DFT results

- gas-phase reaction SnH2(NMe3) → SnH2 + NMe3: ωB97M(2)//PBE0-D3(BJ) (remark: not checked against measurements) bond dissociation enthalpy at 298 K 107.2 kJ/mol
- gas-phase reaction SnMe2Cl2 → SnMe2Cl + Cl: CCSD(T)//PBE0-D3(BJ) bond dissociation enthalpy at 298 K 391.8 kJ/mol
- gas-phase reaction SiCl3(OH) → SiCl3 + OH: ωB97M(2)//PBE0-D3(BJ) (remark: not checked against measurements) bond dissociation enthalpy at 298 K 543.9 kJ/mol
- the gas-phase reaction Si(NHMe)4 → Si(NHMe)3 + NHMe: r2SCAN-D4//PBE0-D3(BJ) (remark: not checked against measurements) bond dissociation enthalpy at 298 K 408.1 kJ/mol
- gas-phase reaction Co(acnac)2 → Co(acnac) + acnac, acnac: 4-methylamino-3-penten-2-onato: PBE0-D3(BJ) (remark: not checked against measurements; a ground state's spin is unsure) bond dissociation enthalpy at 298 K 429.4 kJ/mol, reaction entropy at 298 K and 1 bar 209 J/(mol K)
- gas-phase reaction Mo(EtCp)(CO)2(NO) → Mo(CO)2(NO) + EtCp: PBE0-D3(BJ) (remark: not checked against measurements) bond dissociation enthalpy at 298 K 479.2 kJ/mol, reaction entropy at 298 K and 1 bar 216 J/(mol K)
- the gas-phase reaction Co(dmae)2 → Co(dmae) + dmae, dmae: 2-dimethylaminoethoxo: ωB97M-V//PBE0-D3(BJ) (remark: not checked against measurements) bond dissociation enthalpy at 298 K 473.0 kJ/mol, Gibbs energy of reaction at 298 K and 1 bar 400 kJ/mol, Gibbs energy of reaction at 500 K and 1 bar 350 kJ/mol, Gibbs energy of reaction at 700 K and 1 bar 300 kJ/mol
- gas-phase reaction BH2F → BHF + H: ωB97M-V//PBE0-D3(BJ) (remark: not checked against measurements) bond dissociation enthalpy at 298 K 441.2 kJ/mol, Gibbs energy of reaction at 298 K and 1 bar 405 kJ/mol, Gibbs energy of reaction at 500 K and 1 bar 380 kJ/mol, Gibbs energy of reaction at 700 K and 1 bar 354 kJ/mol
- the gas-phase reaction AlH2(OtBu) → AlH(OtBu) + H: r2SCAN-D4//PBE0-D3(BJ) (remark: not checked against measurements) bond dissociation enthalpy at 298 K 334.7 kJ/mol
- the gas-phase reaction WCl5(NCO) → WCl5 + NCO: ωB97M-V//PBE0-D3(BJ) (remark: not checked against measurements; spin-orbit coupling is treated only roughly) bond dissociation enthalpy at 298 K 219.0 kJ/mol, Gibbs energy of reaction at 298 K and 1 bar 166 kJ/mol, Gibbs energy of reaction at 500 K and 1 bar 129 kJ/mol, Gibbs energy of reaction at 700 K and 1 bar 93 kJ/mol
- the gas-phase reaction InH3 → InH2 + H: CCSD(T)//PBE0-D3(BJ) (remark: not checked against measurements) bond dissociation enthalpy at 298 K 301.3 kJ/mol
- the gas-phase reaction ZrF4(SMe2) → ZrF4 + Me2S: ωB97M(2)//PBE0-D3(BJ) (remark: not checked against measurements) bond dissociation enthalpy at 298 K 70.4 kJ/mol
- gas-phase reaction SbCl2(SH) → SbCl2 + SH: r2SCAN-D4//PBE0-D3(BJ) (remark: not checked against measurements) bond dissociation enthalpy at 298 K 250.9 kJ/mol
- gas-phase reaction Si(OMe)3(O2CH) → Si(OMe)3 + O2CH: ωB97M-V//PBE0-D3(BJ) (remark: not checked against measurements) bond dissociation enthalpy at 298 K 544.5 kJ/mol, Gibbs energy of reaction at 298 K and 1 bar 491 kJ/mol, Gibbs energy of reaction at 500 K and 1 bar 454 kJ/mol, Gibbs energy of reaction at 700 K and 1 bar 416 kJ/mol
- gas-phase reaction SnMe3(OPh) → SnMe3 + OPh: CCSD(T)//PBE0-D3(BJ) (remark: not checked against measurements) bond dissociation enthalpy at 298 K 294.0 kJ/mol
- gas-phase reaction GaEt3(PMe3) → GaEt3 + PMe3: PBE0-D3(BJ) (remark: this method missed its lab check) bond dissociation enthalpy at 298 K 86.3 kJ/mol, reaction entropy at 298 K and 1 bar 171 J/(mol K)
- gas-phase reaction BMe2(iPr) → BMe2 + iPr: CCSD(T)//PBE0-D3(BJ) (remark: not checked against measurements) bond dissociation enthalpy at 298 K 402.5 kJ/mol
- the gas-phase reaction ZnH(NEt2) → ZnH + NEt2: ωB97M-V//PBE0-D3(BJ) (remark: not checked against measurements; unsure, as CCSD(T) disagrees) bond dissociation enthalpy at 298 K 298.3 kJ/mol, Gibbs energy of reaction at 298 K and 1 bar 249 kJ/mol, Gibbs energy of reaction at 500 K and 1 bar 216 kJ/mol, Gibbs energy of reaction at 700 K and 1 bar 184 kJ/mol
- gas-phase reaction La(OEt)3 → La(OEt)2 + OEt: CCSD(T)//PBE0-D3(BJ) (remark: not checked against measurements) bond dissociation enthalpy at 298 K 446.8 kJ/mol
- gas-phase reaction NHCl2 → NHCl + Cl: CCSD(T)//PBE0-D3(BJ) (remark: not checked against measurements) bond dissociation enthalpy at 298 K 193.6 kJ/mol
- the gas-phase reaction Si(NMe2)3(hfac) → Si(NMe2)3 + hfac, hfac: hexafluoroacetylacetonato: PBE0-D3(BJ) (remark: not checked against measurements) bond dissociation enthalpy at 298 K 444.3 kJ/mol, reaction entropy at 298 K and 1 bar 235 J/(mol K)
- gas-phase reaction Ir(hfac)(cod) → Ir(cod) + hfac, cod: 1,5-cyclooctadiene, hfac: hexafluoroacetylacetonato: ωB97M-V//PBE0-D3(BJ) (remark: not checked against measurements) bond dissociation enthalpy at 298 K 521.8 kJ/mol, Gibbs energy of reaction at 298 K and 1 bar 452 kJ/mol, Gibbs energy of reaction at 500 K and 1 bar 402 kJ/mol, Gibbs energy of reaction at 700 K and 1 bar 352 kJ/mol
- gas-phase reaction Mg(acac)2 → Mg(acac) + acac, acac: acetylacetonato: r2SCAN-D4//PBE0-D3(BJ) (remark: not checked against measurements) bond dissociation enthalpy at 298 K 513.2 kJ/mol
- gas-phase reaction Ti(MeCp)Cl3 → Ti(MeCp)Cl2 + Cl: ωB97M-V//PBE0-D3(BJ) bond dissociation enthalpy at 298 K 333.9 kJ/mol, Gibbs energy of reaction at 298 K and 1 bar 289 kJ/mol, Gibbs energy of reaction at 500 K and 1 bar 259 kJ/mol, Gibbs energy of reaction at 700 K and 1 bar 230 kJ/mol